* ordered Ta0.5Nb0.5Rh3 [P4/mmm, tetragonal]: PET-OMat-S (machine-learned potential) lowest zone-center optical phonon frequency (negative if imaginary) 116.9 cm^-1
* Sr2TiGeO6 [Fm-3m, cubic]: PBEsol+U lowest zone-center optical phonon frequency (negative if imaginary) -27.61 cm^-1